| formula | space group | case | functional | remark | result |
|---|---|---|---|---|---|
| Ga5N3O3 | Pmm2, orthorhombic | - | SevenNet-l3i5 (machine-learned potential) | - | modulus of rigidity (Hill average) 44.83 GPa; Young's modulus (Voigt–Reuss–Hill average) 118.2 GPa; Poisson's ratio νH in the Hill approximation 0.319; longitudinal sound velocity vl (polycrystalline) 5.720 km s⁻¹; polycrystalline transverse sound velocity 2.951 km s⁻¹; θD^el 419.8 K |
| Sc6Sn2C | P-3m1, trigonal | - | SevenNet-0 (machine-learned potential) | - | modulus of rigidity (Hill average) 17.58 GPa; Young's modulus (Voigt–Reuss–Hill average) 48.79 GPa; second-order elastic constant C11 106.0 GPa; second-order elastic constant C12 61.76 GPa; second-order elastic constant C13 57.84 GPa; second-order elastic constant C33 90.26 GPa |
| InAlBSb3 | Cc, monoclinic | - | PET-OMat-S (machine-learned potential) | - | modulus of rigidity (Hill average) 29.42 GPa; Young's modulus (Voigt–Reuss–Hill average) 74.59 GPa; highest Gamma-point phonon wavenumber of the calculated cell 522.8 cm-1; relative energy taking the Cm atomic ordering with 71% unlike-species pairs as zero 1.544 meV per atom; Poisson's ratio νH in the Hill approximation 0.268; calculated Vickers hardness (empirical relation) 4.443 GPa |
| Fe2Mn5 | Immm, orthorhombic | - | MACE-MPA-0 (machine-learned potential) | - | modulus of rigidity (Hill average) 76.71 GPa; Young's modulus (Voigt–Reuss–Hill average) 198.3 GPa; Poisson's ratio νH in the Hill approximation 0.292; longitudinal sound velocity vl (polycrystalline) 5.592 km s⁻¹; polycrystalline transverse sound velocity 3.029 km s⁻¹; θD^el 453.0 K |
| Ti3ZnN2 | P63/mmc | - | PET-MAD-S 1.6 (machine-learned potential) | - | modulus of rigidity (Hill average) 96.62 GPa; Young's modulus (Voigt–Reuss–Hill average) 241.5 GPa; second-order elastic constant C11 325.5 GPa; second-order elastic constant C12 96.93 GPa; second-order elastic constant C13 104.9 GPa; second-order elastic constant C33 209.7 GPa |
| Ir4Rh2NiAl7 | C2/m | - | PET-OMat-S (machine-learned potential) | - | modulus of rigidity (Hill average) 66.99 GPa; Young's modulus (Voigt–Reuss–Hill average) 181.1 GPa; Poisson's ratio νH in the Hill approximation 0.352; longitudinal sound velocity vl (polycrystalline) 5.220 km s⁻¹; polycrystalline transverse sound velocity 2.496 km s⁻¹; θD^el 351.1 K |
| Nb2WTiO8 | Cmmm | - | SevenNet-0 (machine-learned potential) | - | modulus of rigidity (Hill average) 55.04 GPa; Young's modulus (Voigt–Reuss–Hill average) 149.8 GPa; Poisson's ratio νH in the Hill approximation 0.360; longitudinal sound velocity vl (polycrystalline) 6.334 km s⁻¹; polycrystalline transverse sound velocity 2.959 km s⁻¹; θD^el 433.1 K |
| Ti4CrAlN2 | P-6m2, hexagonal | - | MACE-MPA-0 (machine-learned potential) | - | modulus of rigidity (Hill average) 92.30 GPa; Young's modulus (Voigt–Reuss–Hill average) 230.7 GPa; second-order elastic constant C11 287.7 GPa; second-order elastic constant C12 112.3 GPa; second-order elastic constant C13 77.21 GPa; second-order elastic constant C33 276.9 GPa |
| NiPtAg12 | P-1, triclinic | - | PET-OMat-S (machine-learned potential) | - | modulus of rigidity (Hill average) 26.89 GPa; Young's modulus (Voigt–Reuss–Hill average) 74.05 GPa; Poisson's ratio νH in the Hill approximation 0.377; longitudinal sound velocity vl (polycrystalline) 3.558 km s⁻¹; polycrystalline transverse sound velocity 1.581 km s⁻¹; θD^el 206.3 K |
| YMgAsO | P4/nmm, tetragonal | - | MACE-MPA-0 (machine-learned potential) | - | modulus of rigidity (Hill average) 32.25 GPa; Young's modulus (Voigt–Reuss–Hill average) 84.81 GPa; second-order elastic constant C11 143.9 GPa; second-order elastic constant C12 57.97 GPa; second-order elastic constant C13 44.92 GPa; second-order elastic constant C33 112.4 GPa |
| CuHgScTe3 | Cm, monoclinic | - | MACE-MPA-0 (machine-learned potential) | - | modulus of rigidity (Hill average) 10.06 GPa; Young's modulus (Voigt–Reuss–Hill average) 27.80 GPa; Poisson's ratio νH in the Hill approximation 0.382; longitudinal sound velocity vl (polycrystalline) 3.015 km s⁻¹; polycrystalline transverse sound velocity 1.319 km s⁻¹; θD^el 138.1 K |
| KZnN3O6 | R3, rhombohedral | lattice fixed to that of KCdN3O6 | SevenNet-l3i5 (machine-learned potential) | doubtful: a control may not isolate what it is meant to, or may not be quite as described | modulus of rigidity (Hill average) 3.42 GPa; Young's modulus (Voigt–Reuss–Hill average) 9.37 GPa; second-order elastic constant C11 20.02 GPa; second-order elastic constant C12 9.51 GPa; second-order elastic constant C13 7.87 GPa; second-order elastic constant C33 18.35 GPa |
| FeCo3Pd3 | R3m, rhombohedral | - | EAM (force field) | - | modulus of rigidity (Hill average) 58.98 GPa; Young's modulus (Voigt–Reuss–Hill average) 159.5 GPa; second-order elastic constant C11 281.3 GPa; second-order elastic constant C12 140.1 GPa; second-order elastic constant C13 119.7 GPa; second-order elastic constant C33 295.2 GPa |
| RhCo3Ni | Imm2, orthorhombic | - | MACE-MPA-0 (machine-learned potential) | - | modulus of rigidity (Hill average) 111.0 GPa; Young's modulus (Voigt–Reuss–Hill average) 284.2 GPa; highest Gamma-point phonon wavenumber of the calculated cell 236.7 cm-1; Poisson's ratio νH in the Hill approximation 0.281; longitudinal sound velocity vl (polycrystalline) 6.183 km s⁻¹; polycrystalline transverse sound velocity 3.415 km s⁻¹ |
| Ca2LaYCu2Se6 | Pm, monoclinic | - | SevenNet-l3i5 (machine-learned potential) | - | modulus of rigidity (Hill average) 17.66 GPa; Young's modulus (Voigt–Reuss–Hill average) 47.04 GPa; Poisson's ratio νH in the Hill approximation 0.332; longitudinal sound velocity vl (polycrystalline) 3.762 km s⁻¹; polycrystalline transverse sound velocity 1.887 km s⁻¹; θD^el 214.5 K |
| WSn4C5 | P3m1, trigonal | - | PET-MAD-S 1.6 (machine-learned potential) | - | modulus of rigidity (Hill average) 68.71 GPa; Young's modulus (Voigt–Reuss–Hill average) 179.0 GPa; second-order elastic constant C11 264.8 GPa; second-order elastic constant C12 113.5 GPa; second-order elastic constant C13 83.71 GPa; second-order elastic constant C33 267.2 GPa |
| BeCd3Te3S | R3m | - | PET-OMAD-S (machine-learned potential) | - | modulus of rigidity (Hill average) 16.57 GPa; Young's modulus (Voigt–Reuss–Hill average) 44.59 GPa; second-order elastic constant C11 75.16 GPa; second-order elastic constant C12 40.39 GPa; second-order elastic constant C13 31.02 GPa; second-order elastic constant C33 78.22 GPa |
| CdMg5Se6 | P3m1, trigonal | - | PET-OMat-S (machine-learned potential) | - | modulus of rigidity (Hill average) 15.68 GPa; Young's modulus (Voigt–Reuss–Hill average) 42.14 GPa; second-order elastic constant C11 70.43 GPa; second-order elastic constant C12 34.73 GPa; second-order elastic constant C13 30.14 GPa; second-order elastic constant C33 73.82 GPa |
| C24H14N2O2Se2 | P21/c | - | rVV10 | - | modulus of rigidity (Hill average) 4.40 GPa; Young's modulus (Voigt–Reuss–Hill average) 12.01 GPa; Poisson's ratio νH in the Hill approximation 0.366 |
| Co3PtNi4 | Cm | - | EAM (force field) | - | modulus of rigidity (Hill average) 67.51 GPa; Young's modulus (Voigt–Reuss–Hill average) 180.7 GPa; Poisson's ratio νH in the Hill approximation 0.338; longitudinal sound velocity vl (polycrystalline) 4.984 km s⁻¹; polycrystalline transverse sound velocity 2.465 km s⁻¹; θD^el 366.7 K |
| RbKNaBi | P63mc | - | DFT (LDA) | - | modulus of rigidity (Hill average) 8.99 GPa; Young's modulus (Voigt–Reuss–Hill average) 22.50 GPa; second-order elastic constant C11 30.55 GPa; second-order elastic constant C12 10.04 GPa; second-order elastic constant C13 7.46 GPa; second-order elastic constant C33 25.69 GPa |
| TlRbLi2Te2 | P4mm, tetragonal | lattice fixed to that of CsRbLi2Te2 | DFT-PBEsol | - | modulus of rigidity (Hill average) 5.90 GPa; Young's modulus (Voigt–Reuss–Hill average) 14.93 GPa; second-order elastic constant C11 30.71 GPa; second-order elastic constant C12 2.03 GPa; second-order elastic constant C13 5.45 GPa |
| CaRhN | P4_2/mmc, tetragonal | - | SevenNet-l3i5 (machine-learned potential) | - | modulus of rigidity (Hill average) 35.36 GPa; Young's modulus (Voigt–Reuss–Hill average) 94.17 GPa; second-order elastic constant C11 221.2 GPa; second-order elastic constant C12 104.6 GPa; second-order elastic constant C13 56.58 GPa; second-order elastic constant C33 85.63 GPa |
| CuIn5S4Se4 | P-42m, tetragonal | - | SevenNet-0 (machine-learned potential) | - | modulus of rigidity (Hill average) 14.33 GPa; Young's modulus (Voigt–Reuss–Hill average) 37.08 GPa; second-order elastic constant C11 42.29 GPa; second-order elastic constant C12 26.26 GPa; second-order elastic constant C13 23.06 GPa; second-order elastic constant C33 40.70 GPa |
| Y6P3As2Bi | C2/m, monoclinic | - | PET-OMat-S (machine-learned potential) | - | modulus of rigidity (Hill average) 45.78 GPa; Young's modulus (Voigt–Reuss–Hill average) 113.4 GPa; Poisson's ratio νH in the Hill approximation 0.238; longitudinal sound velocity vl (polycrystalline) 4.923 km s⁻¹; polycrystalline transverse sound velocity 2.887 km s⁻¹; θD^el 326.7 K |
| TiTa2Mo | Immm, orthorhombic | - | PET-OMat-S (machine-learned potential) | - | modulus of rigidity (Hill average) 46.96 GPa; Young's modulus (Voigt–Reuss–Hill average) 129.1 GPa; Poisson's ratio νH in the Hill approximation 0.374; longitudinal sound velocity vl (polycrystalline) 4.390 km s⁻¹; polycrystalline transverse sound velocity 1.968 km s⁻¹; θD^el 255.4 K |
| Ta5VIrSb | Pmm2, orthorhombic | - | DFT-PBEsol | - | modulus of rigidity (Hill average) 94.28 GPa; Young's modulus (Voigt–Reuss–Hill average) 247.8 GPa; Poisson's ratio νH in the Hill approximation 0.314; longitudinal sound velocity vl (polycrystalline) 4.721 km s⁻¹; polycrystalline transverse sound velocity 2.458 km s⁻¹; θD^el 319.2 K |
| InAl4P2As3 | I-4m2, tetragonal | - | DFT (LDA) | - | modulus of rigidity (Hill average) 41.11 GPa; Young's modulus (Voigt–Reuss–Hill average) 104.6 GPa; second-order elastic constant C11 140.6 GPa; second-order elastic constant C12 32.40 GPa; second-order elastic constant C13 57.93 GPa |
| IrPd3 | Pm-3m, cubic | - | DFT (LDA) | - | modulus of rigidity (Hill average) 94.37 GPa; Young's modulus (Voigt–Reuss–Hill average) 253.8 GPa; second-order elastic constant C11 349.4 GPa; second-order elastic constant C12 233.6 GPa; second-order elastic constant C44 131.0 GPa; Poisson's ratio νH in the Hill approximation 0.345 |
| SrSn3Ti4O12 | Amm2, orthorhombic | - | MACE-MPA-0+D3(BJ) (machine-learned potential) | - | modulus of rigidity (Hill average) 37.09 GPa; Young's modulus (Voigt–Reuss–Hill average) 91.77 GPa; Poisson's ratio νH in the Hill approximation 0.237; longitudinal sound velocity vl (polycrystalline) 4.655 km s⁻¹; polycrystalline transverse sound velocity 2.733 km s⁻¹; θD^el 375.8 K |
| CuPd2In2 | P-3m1, trigonal | - | MACE-MPA-0 (machine-learned potential) | - | modulus of rigidity (Hill average) 21.09 GPa; Young's modulus (Voigt–Reuss–Hill average) 58.43 GPa; second-order elastic constant C11 110.9 GPa; second-order elastic constant C12 78.13 GPa; second-order elastic constant C13 55.43 GPa; second-order elastic constant C33 170.8 GPa |
| YGeTaO6 | P-31c | - | DFT-PBEsol | - | modulus of rigidity (Hill average) 75.19 GPa; Young's modulus (Voigt–Reuss–Hill average) 195.9 GPa; second-order elastic constant C11 315.6 GPa; second-order elastic constant C12 146.5 GPa; second-order elastic constant C13 108.9 GPa |